Calculated properties

Q: What does HSE06 on r2SCAN geometries give for an O atom (bonded to 3 In and 1 Ga; 3.44 Å from the defect) at an O vacancy holding one H (charge +1; as H on metal; the missing O was bonded to 1 In, 1 Ga and 1 Zn; nearest metals Zn at 2.0 Å, Ga at 2.0 Å, In at 2.5 Å, Ga at 2.7 Å and Ga at 3.1 Å) in amorphous InGaZnO4 (remark: such values missed their lab check; a learned potential made the glass; the sign means little, as η is near 1)?
A: The electric quadrupole coupling constant C_Q of the O-17 nucleus is -2.40 MHz.